First-principles data

compound & space group & theory & remark & V/N [Å³ per atom] \\
\hline
orthorhombic NbCsS$_3$ & Amm2, orthorhombic & DFT-r2SCAN & doubtful: it relaxed to a cell whose proportions differ from the given one's by over 8% & 30 \\